Simulation summary

r2SCAN on HSE06 geometries predicts that a defect pair of an Y dopant on a Zr site and a N dopant on an O site in ordered Hf₀.₅Zr₀.₅O₂ (space group Pc) (polar orthorhombic phase, Hf and Zr in alternate (001) planes, charge +3, spin 1/2, on the O site with 1 Hf and 2 Zr at a mean 2.11 Å, about C1 symmetry, nucleus: Hf with 6 O at 1.98 to 2.24 Å and 1 N at 2.25 Å, 2.25 Å from the atom with the most spin) has a Voronoi spin population of the atom of 0.016 electrons.
r2SCAN gives Ga_As near the Al₂O₃/cation-terminated In₀.₅Ga₀.₅As(001) interface (at a depth of 7.9 Å in In₀.₅Ga₀.₅As from interface 2 with Al₂O₃, bottom In₀.₅Ga₀.₅As(001) face with cation termination, site with bonds to 2 Ga and 2 In) (remark: one site in one model; one charge is only metastable; not converged with the cell's size; the same calculation in HSE06 missed its lab check) a Fermi level position above the In₀.₅Ga₀.₅As VBM where the stable charge state changes between +2 and +1 of -0.44 eV.
LC-ωPBE-D3(BJ)/SMD//B3LYP-D4 predicts that water attack on the Si-H bond of the SiH₂(GeH₃)-H cluster (model for SiGe), aided by NH₃, in aqueous solution (associative pathway, 3 additional explicit waters, etchant concentration 1 mol/L) (remark: this method missed its lab check; the change with temperature is unreliable) has a base-10 logarithm of the per-bond Eyring rate in s⁻¹ at 80 °C and an etchant concentration of 1 mol L⁻¹ of -2.6.
ωB97X-D3(BJ) gives the gas-phase protolysis MnCp2 + PH3 → Mn(PH2)Cp + CpH (remark: a ground state's spin is unsure) an entropy change of the reaction at 298 K and 1 bar of 35.8 J/(mol K) and a reaction zero-point energy change ΔE_ZPE of 7.5 kJ mol⁻¹.
PBE0-D3(BJ)//ωB97X-D3(BJ) gives the reactant complex of the gas-phase protolysis WOF4 + CH3SH → WO(CH3S)F3 + HF (singlet) (remark: not checked against measurements) a relative enthalpy ΔH at 298 K (isolated reactants taken as zero) of -63.1 kJ mol⁻¹.
optB88-vdW//rev-vdW-DF2 gives the reaction cyclo[CCCHCHCH]* → CCHCHCHC* on Mo(110) precovered with 10.7 O per nm² (1.12 nm² surface supercell) (remark: the same calculation in rev-vdW-DF2 missed its lab check on clean surfaces' barriers; the layer has a lower arrangement that the search missed) an E_a from the adsorbed reactant of 0.72 eV and a ΔΔE_TS (covered − clean, each vs. gas phase) of 0.81 eV.
r2SCAN on HSE06 geometries predicts that a defect pair of a Si dopant on an Al site and a Hf dopant on an Al site in theta-Al₂O₃ (charge +1, spin 1/2, on the Al site with 4 O at a mean 1.77 Å and the Al site with 6 O at a mean 1.93 Å, about Cs symmetry, nucleus: O with 1 Si at 1.63 Å and 2 Al at 1.97 Å, 3.4 Å from the atom with the most spin) (remark: this charge is never the stable one) has a ¹⁷O quadrupolar coupling constant C_Q of -3.77 MHz and a Voronoi spin population of the atom of 0.035 electrons.
r2SCAN on r2SCAN+rVV10 geometries predicts that a C atom (bonded to 3 H and Al) of intact adsorbed AlMeCl2 on Ru(0001) surface with a 1/4 ML p(2×2) oxygen adlayer in hcp hollow sites (surface coverage 0.99 nm⁻²) has a Bader atomic charge q(C) in the electronic ground state of -0.76 e.
optB88-vdW//rev-vdW-DF2 predicts that the reaction Ti(CH₃)Cl* → TiCl* + CH₃* on Al-terminated Al₃Ti(110) precovered with 5.7 Al(CH₃) per nm² (1.4 nm² surface supercell) (remark: the same calculation in rev-vdW-DF2 missed its lab check on clean surfaces' barriers; the layer rearranges into a lower form than its reference; the layer has a lower arrangement that the search missed; the saddle has no imaginary mode on a rigid slab; the search may have missed a lower arrangement of the layer) has an activation barrier for the back reaction starting from separately adsorbed products of 0.83 eV.
r2SCAN+rVV10 predicts that the etch step (*Ge)(*Si)GeCl2 + H(g) → (*Ge)GeHCl2 + *Si• (H• breaking the Ge-Si back bond, from the Ge side; once the site has reacted with 1 Cl2) on Si0.5Ge0.5(100)-(2×1), with one Cl on each dimer atom (at a site with one Ge that starts bonded to Cl at 2.18, Cl at 2.27, Si at 2.44 and Ge at 2.52 Å, whose 2.44 Å bond breaks, 1.22 nm² cell) (remark: includes the strain of a crowded layer; one random arrangement of the alloy) has a final-state length of the newly formed Ge–H bond of 1.53 angstrom.
PBEsol on HSE06 geometries predicts that a Bi dopant on a Hf site in monoclinic HfO₂ (charge 0, spin 1/2, about C1 symmetry, nucleus: O with 2 Hf at 2.02 to 2.12 Å and 1 Bi at 2.12 Å, 2.12 Å from the atom with the most spin) (remark: this charge is never the stable one) has a ¹⁷O Fermi contact term of -32.1 MHz, a uniaxial hyperfine constant b of the oxygen-17 nucleus (A∥ = a + 2b) of -17.3 MHz, a ¹⁷O quadrupolar coupling constant C_Q of -3.10 MHz and a Voronoi spin population of the atom of 0.105 electrons.
r2SCAN+rVV10//rev-vdW-DF2 predicts that the reaction SiH3CH3* → CH3* + SiH3* on Si-terminated CoSi2(111) precovered with 3.4 (EtCp) per nm² (1.49 nm² surface supercell) (remark: the same calculation in rev-vdW-DF2 missed its lab check on clean surfaces' barriers; the layer has a lower arrangement that the search missed; only an estimate, as no saddle converged) has an E_a from the adsorbed reactant of 3.33 eV and a TS energy vs. gas-phase reactant of 3.01 eV.
HSE06 gives Pt on Te's site in alpha-TeO2 (space group P41212) (remark: not converged with the cell's size; spin-orbit coupling matters here, and is left out; less sure for a partly filled d or f shell; the carriers may be the host's own; a charge may not be stable; the host's gap may be too narrow) an E(2−/4−) - E_VBM of 3.35 eV and an E_CBM - E(2−/4−) of 0.85 eV.
optB88-vdW on rev-vdW-DF2 geometries predicts that an ordered monolayer of the carboxylic acid C9H18O2 (R-COOH → RCOO* + H*, R = octyl, H* on a surface anion) on bare β-Ga2O3(010) (1.46 molecules per nm², 1 per cell) (remark: not checked against measurements; the uncoated surface has a lower, rebuilt form) has an energy of reaction per attached molecule starting from the unfunctionalised substrate and the gas (negative if downhill) of -4.23 eV.
HSE06+rVV10 on r2SCAN+rVV10 geometries gives Ca adatom on free-standing 1H-WS₂ monolayer with a WS_6 vacancy, one W removed with all six nearest S (adsorption minimum, periodically repeated 74-atom sheet) a highest occupied level relative to vacuum on the atom side of -5.61 eV and an E_LUMO − E_vac (atom side) of -4.95 eV.
RPBE//rev-vdW-DF2 gives the reaction HfH(cyclo[CCHCHCHCH])* → Hf(cyclo[CCHCHCHCH])* + H* on Hf/N-terminated HfN(100) an E_a from the adsorbed reactant of 1.33 eV.